DFT results

Task: estimate the r2SCAN+U, for one domain at 0 K result for Na$_{2}$FeAlO$_{4}$ [P4$_{1}$, no. 76].
Answer: size of the longitudinal piezoelectric coefficient d along c 0.0 pC/N